First-principles data

r2SCAN gives an O atom (bonded to 1 In, 1 Ga and 1 Zn; 3.60 Å from the defect) at an O vacancy holding one H (charge -1; as H on metal; the missing O was bonded to 1 In, 2 Ga and 1 Zn; nearest metals Zn at 1.8 Å, Ga at 2.2 Å, Ga at 2.4 Å, In at 2.5 Å and Ga at 2.9 Å) in amorphous form of InGaZnO4 (remark: not checked against measurements; a learned potential made the glass; it may ionize in a larger cell; metals trap two of the electrons, and in HSE06 such forms are almost never as stable as charge +1; includes a lasting rearrangement of the glass; without the cell's charged background, about 0.2 eV higher per unit of positive charge; with the core hole its sign may differ) an initial-state O 1s core-level shift (CLS) from the mean O binding energy in the defect-free film of -0.14 eV and a ΔEB(O 1s, initial state) with respect to the same site in the defect-free cell of 0.07 eV. scalar-relativistic ωB97M-V gives a pair of neutral Pd and Ag atoms in vacuum (lowest-energy state found, with respect to the isolated atoms) (remark: not checked against measurements) an interaction energy at a separation of 0.8 Å of 586.5 eV, an interaction energy at a separation of 0.9 Å of 357.8 eV, an interaction energy at a separation of 1 Å of 228.7 eV, an interaction energy at a separation of 1.1 Å of 148.3 eV, an interaction energy at a separation of 1.2 Å of 97.30 eV and an interaction energy at a separation of 1.3 Å of 63.26 eV. r2SCAN+rVV10 gives an individual Cu adatom on the (100) face of copper (without surface reaction) (remark: this method missed its lab check) an adatom binding energy Eb, free-atom reference (positive = bound) of 3.41 eV. transition-state theory on optB88-vdW//r2SCAN+rVV10 gives the reaction O-H* + Hf(OtBu)4 → O-Hf(OtBu)3* + tBuOH (Hf(OtBu)4 = tetrakis(tert-butoxo)hafnium) at a full inhibitor layer of acetic acid (bound by AcOH + OH* → C2H3O2* + H2O; 6.7 per nm²), less one molecule per cell, on amorphous HfO2 surface with an OH density of 6.7 nm⁻² (supercell area 1.19 nm², p_gas = 10 Pa) (remark: not checked against measurements; a higher saddle may lie on the way; a surface atom is drawn up, over an unknown barrier; an unconfirmed saddle; crowded by its periodic images; one patch of a glass that a learned potential made; with estimated vibrations) a log₁₀ of the net reaction rate per surface site (s⁻¹) at 150 °C, side reactions ignored of -3.8, a log₁₀ of the net reaction rate per surface site (s⁻¹) at 250 °C, side reactions ignored of -4.1 and a log₁₀ of the net reaction rate per surface site (s⁻¹) at 350 °C, side reactions ignored of -4.3. transition-state theory on rev-vdW-DF2//r2SCAN+rVV10 predicts that (2,4-dimethylpentadienyl)(ethylcyclopentadienyl)ruthenium adsorbed on a full inhibitor layer of butanal (bound by butanal → C4H7O* + ½ H2; 3.8 per nm²) on clean Ru(0001) (supercell area 1.57 nm², p_gas = 10 Pa) (remark: not checked against measurements; with estimated vibrations) has a log10(equilibrium coverage) of the molecularly adsorbed species at 250 °C, as a fraction of sites and with reactions neglected of -10.0. r2SCAN predicts that the antiphase boundary on (110) in BAs [F-43m] (after sliding sideways from the ideal structure, under 3% compressive strain along the plane's normal, counting the work against that constant stress) has a normal displacement across the fault (positive for expansion) of -0.002 angstrom. transition-state theory with Eckart tunneling on ωB97M-V//ωB97X-D3(BJ) predicts that the gas-phase reaction RuCp2 + Si(OH)(NH2)3 → Ru(OSi(NH2)3)Cp + CpH (second reactant: a molecular model of a silanol on nitride; surface modeled: silicon nitride) (remark: not checked against measurements; another of the model's groups binds in the highest saddle, which may lie too low; part of the path wasn't followed, so the barrier may be higher) has a log10 of the reaction efficiency k/k_coll at 100 °C in the high-pressure limit of -30.1, a log10 of the reaction efficiency k/k_coll at 200 °C in the high-pressure limit of -25.0, a log10 of the reaction efficiency k/k_coll at 300 °C in the high-pressure limit of -21.7 and a log10 of the reaction efficiency k/k_coll at 400 °C in the high-pressure limit of -19.3. RPBE//rev-vdW-DF2 gives the reaction CH2C(C)O* → CHC(C)O* + H* on Mo(321) (remark: not checked against measurements) a reaction energy with each species adsorbed separately of -0.33 eV. r2SCAN predicts that an O atom (bonded to 2 In and 1 Ga; 2.74 Å from the defect) at interstitial H (charge -1; as H on metal; nearest metals Zn at 1.8 Å, In at 1.8 Å, Ga at 2.5 Å, Ga at 3.1 Å and In at 3.2 Å) in amorphous 2:2:1 indium-gallium-zinc oxide (remark: such values missed their lab check; a learned potential made the glass; usually not the lowest form at this charge) has a NQCC C_Q for ¹⁷O of 4.67 MHz and an EFG tensor asymmetry of 0.24. B2GP-PLYP-D3(BJ)//ωB97X-D3(BJ) gives gaseous OsOCl (name: chlorooxoosmium) (remark: not checked against measurements) a VIE of 9.45 eV, an AEA of 2.20 eV and a vertical electron detachment energy of the anion of 2.75 eV. ωB97M-V//PBE0-D3(BJ) gives the gas-phase reaction Ge(NH2)4 → Ge(NH2)3 + NH2 (remark: not checked against measurements) an enthalpy of bond dissociation at 298 K of 367.3 kJ mol⁻¹, a reaction Gibbs free energy at 298 K and 1 bar of 314 kJ mol⁻¹, a reaction Gibbs free energy at 500 K and 1 bar of 278 kJ mol⁻¹ and a reaction Gibbs free energy at 700 K and 1 bar of 242 kJ mol⁻¹. ωB97X-D3(BJ) gives the reactant complex of the gas-phase reaction CH3C(O)OH + SiCl(OSiH3)3 → HCl + Si(OSiH3)3(OC(O)(CH3)) (singlet; second reactant: a molecular model of a chloride; surface modeled: silica) an entropy relative to the separated reactants at 298 K and 1 bar of -198.0 J/(mol K) and a sum of Hirshfeld charges on the atoms of the first reactant of 0.06 e. PW6B95-D3(BJ)//ωB97X-D3(BJ) gives the gas-phase addition WO2Cl2 + HCl → WO(OH)Cl3 (remark: not checked against measurements) a reaction enthalpy ΔHr (298 K) of -37.5 kJ mol⁻¹. LAK on r2SCAN geometries predicts that a Ga atom (bonded to 5 O; 3.46 Å from the defect) at interstitial H (charge -1; as a hydroxyl; nearest metals Ga at 2.3 Å, Zn at 2.4 Å, Ga at 2.7 Å, Ga at 2.8 Å and Zn at 2.9 Å) in a-GaZnO (Ga:Zn = 1:2) (remark: such values missed their lab check; a learned potential made the glass; metals trap two of the electrons, and in HSE06 such forms are almost never as stable as charge +1) has a C_Q(⁷¹Ga) of -9.8 MHz. r2SCAN-D4//PBE0-D3(BJ) predicts that the gas-phase reaction SbCl3(PMe3) → SbCl3 + PMe3 (remark: not checked against measurements) has an enthalpy of bond dissociation at 298 K of 69.5 kJ mol⁻¹. RPBE on rescaled rev-vdW-DF2 geometries gives Sn in place of one Ir atom 0.6 Å below the Si-terminated IrSi(011) surface (axes b < a < c, Sn relaxes off the site) (remark: the same calculation in rev-vdW-DF2 missed its lab check on pure metals; metastable, as the impurity lies lower away from the site; reference state: a whole plane shifted sideways, so it may depend on the slab's size; reference state: metastable, as a structure with a displaced host atom lies lower) a segregation energy relative to the equivalent site 3.5 Å below the surface (negative if this site is favored) of -1.73 eV.